Measurements on unstrained BeTe (zinc blende, F-43m) find an electronic permittivity of 7 (298 K, infrared reflection). At the r2SCAN meta-GGA level, wurtzite beryllium telluride ((0001)-plane biaxial strain: -2.25%) shows an ε∞ (isotropic average) of 6.995.
At the r2SCAN meta-GGA level, Mg4 O8 Sn1 Zr1 in No. 10 ((001)-plane biaxial strain: +1.5%) shows a largest Mg–ligand distance in the first coordination shell of 2.322 Å and an out-of-plane strain normal to (001) of -0.986 %.
At the rev-vdW-DF2 level, Ge3 O8 Ti1 in No. 12 shows an effective mass of electrons of 1.13 m_e.
At the PBE+D3(BJ) level, wurtzite ZnS in P63mc shows a softest optical mode frequency at q = 0 (negative if unstable) of 66.03 1/cm.
According to DFT (PBEsol), collapsed tetragonal CaFe2As2 in I4/mmm has an E_f of -0.60 eV atom⁻¹.
At the rSCAN level, Hf3AlC in Pm-3m (on the lattice of Ti3AlC) shows a density of states within about 0.2 eV of the Fermi energy of 0.321 states/eV per atom.
In the lab, SiO2 (amorphous) shows a band gap of 9.1 eV. At the HSE06@PBE level, silicon(IV) oxide in No. 46 shows a computed bandgap energy of 7.40 eV.
According to MS2, LaNi2Sn2 in I4/mmm has a density of states within about 0.2 eV of the Fermi energy of 0.774 states/eV per atom.
At the PET-OMAD-S (machine-learned potential) level, Ba2 La1 O6 Ta1 in No. 148 ((0001)-plane biaxial strain: +1.5%) shows an atomic volume of 16.4 Å^3/atom.
According to DFT-LDA, Mg1 O6 Sn5 in No. 99 ((001)-plane biaxial strain: +1.5%) has a hole eff. mass (directional harmonic avg.) of 1.668 m_e, a total energy per atom referenced to zero strain of 3.978 meV atom⁻¹ and a ⟨σ∥⟩ (tension positive) of 2.508 GPa.
Experiment gives Be (P63/mmc) a band gap of 0 eV (a metal, no gap). According to r2SCAN+D3(BJ), beta-beryllium has a computed bandgap energy of 0.00 eV.
At the DFT (PBE) level, Br1 Cl1 In2 in No. 38 shows an E_f of -0.80 eV atom⁻¹.